When the reaction CCTBA → Co2(CO)6* + C6H10* (CCTBA = dicobalt hexacarbonyl tert-butylacetylene) at a full inhibitor layer of butanethiol (bound by BuSH → C4H9S* + ½ H2; 5.6 per nm²) on pristine (100) surface of TiN (1.78 nm² cell) is calculated with r2SCAN+rVV10 (remark: not checked against measurements; a structure isn't fully relaxed; a surface atom is drawn up, over an unknown barrier; from a constrained structure, not a true saddle; its electronic state is in doubt; the reference layer relaxed to a lower form), the transition-state energy relative to the separated reactants is 6.32 eV and the activation barrier from the adsorbed state is 6.91 eV.